Simulation summary

| Formula | Symmetry | System | Functional | Remark | Result | experimental value |
|---|---|---|---|---|---|---|
| Al4 S1 Se1 Te2 | - | two-dimensional crystal | GLLB-SC | - | directionally averaged hole effective mass (harmonic mean) 0.240 m0 | - |
| cubic SnP | - | (001)-oriented surface, 22.4 Å thick film | GGA-PBE | - | work function Φ 4.26 eV | - |
| Ge3 Mo2 Si5 W2 | Amm2 | substitutional Sn impurity at the W site (next to 3 Ge and 7 Si), 25% Sn-doped | revPBE | - | DOS near E$_F$ (about ±0.4 eV) 0.356 states/eV per atom | - |
| Hf1 Mo1 O5 | Cm | (010)-oriented surface, 9.6 Å thick film | GGA-PBEsol | - | specific surface energy 0.31 J/m² | - |
| rock-salt KCl | - | (110)-oriented surface, 20.3 Å thick film | HSE | - | E$_{vac}$ − E$_{CBM}$ 1.20 eV | KCl (Fm-3m): electron affinity = 0.4 eV |
| C1 Ge1 Si1 Sn1 | R3m | (11$\bar{2}$0)-oriented surface, 7.5 Å thick film | GGA-PBEsol | - | average distance from each atom to its closest neighbor 2.052 Å; height difference between the highest and lowest nuclei in the film 6.771 Å; separation of the closest pair of atoms 1.793 Å | - |
| As1 Fe1 Li1 | P4/nmm | substitutional Cd impurity at the Li site, 1 out of 8 | r²SCAN | doubtful: it relaxed to a cell whose proportions differ from the given one's by over 8% | DOS near E$_F$ (about ±0.4 eV) 0.420 states/eV per atom; spin polarization near the Fermi level -13.33 %; M$_{tot}$ per cell 21.81 μB; maximum local spin moment 2.840 μB | - |
| Cu7 Zn1 | P2/m | neutral Zn-site vacancy, in the zinc-rich limit, using a cell of 32 atoms | r²SCAN+rVV10 | doubtful: it includes the strain energy of another functional's geometry | defect formation enthalpy ΔH$_f$ 1.28 eV | - |
| Cs1 I6 Rb1 Sn1 | F$\bar{4}$3m | substitutional Te impurity at the I site, 4.17% Te-doped | GGA-PBEsol | - | average nearest-neighbor distance at the doped site 2.846 Å; relative variation of the volume per atom -1.038 % | - |
| Pt1 Se4 Sn1 | C2/m | two-dimensional crystal, layer count 1 | vdW-DF-cx | - | E$_{vac}$ − E$_{VBM}$ 5.61 eV | - |
| Mo2 Se12 Ti3 W1 | P$\bar{6}$2m | - | r²SCAN+rVV10 | - | cell volume per atom 21.4 A^3/atom | - |
| O4 Ta1 Ti1 | Cmmm | - | BLYP | - | cell volume per atom 11.7 A^3/atom | - |
| As1 In6 Sb5 | Cm | - | r²SCAN | - | formation energy -0.26 eV/atom | - |
| SrB6 | Pm-3m | - | GGA-PBEsol | - | cell volume per atom 10.4 A^3/atom | - |
| Hf1 Mo1 N2 Ti2 | C2 | - | optB88-vdW | doubtful: it includes the strain energy of another functional's geometry | ΔE$_{mix}$ vs. Imm2 Ti$_3$MoN$_2$ and Imm2 Hf$_3$MoN$_2$ -10.07 meV/atom | - |
| Al12 Mo1 | Im$\bar{3}$ | (001)-oriented surface, 7.5 Å thick film | r²SCAN | - | work function Φ 4.14 eV | - |
| AlCu | R-3m | - | GGA-PBEsol | - | a 2.743 Å; c-axis lattice parameter 12.19 Å; calculated density 5.679 g cm⁻³; average distance from each atom to its closest neighbor 2.576 Å; separation of the closest pair of atoms 2.576 Å | AlCu (η, C2/m): density = 5.31 g/cm³ |
| Li1 Rh2 Si2 | P4/mbm | - | DFT-LDA | - | DOS near E$_F$ (about ±0.4 eV) 0.256 states/eV per atom | - |
| A-La$_2$O$_3$ | - | (11$\bar{2}$0)-oriented surface, 9.8 Å thick film | GGA-PBEsol | - | average distance from each atom to its closest neighbor 2.321 Å; height difference between the highest and lowest nuclei in the film 7.927 Å; separation of the closest pair of atoms 2.228 Å | - |
| zinc-blende GaAs | F-43m | - | GGA-PBEsol | - | speed of sound (longitudinal, polycrystalline) 4.885 km s⁻¹; polycrystalline transverse sound velocity 2.847 km s⁻¹; Debye temperature Θ$_D$ from the average sound velocity 332.1 K | longitudinal speed of sound = 5.24 km/s, transverse speed of sound = 3.35 km/s (single crystal, 300 K, piezoelectrically active shear mode), Debye temperature = 362 K (273.2 K, calorimetric) |
| SnGeO4 | P-421m | Bi substituting for Sn, 1 in 4 | SevenNet-0 (machine-learned potential) | - | substitution energy 2.68 eV | - |
| Al1 In1 N3 Sc1 | P3m1 | (11$\bar{2}$0)-oriented surface, 9.4 Å thick film | PET-OMAD-S (machine-learned potential) | - | specific surface energy 2.15 J/m² | - |
| cubic BaCl2 | Fm-3m | - | GGA-PBE | - | a 7.393 Å | a = 7.34 Å (fluorite) |
| Pt1 S2 | P$\bar{3}$m1 | two-dimensional crystal, layer count 1 | HSE | - | E$_{vac}$ − E$_{VBM}$ 7.10 eV | - |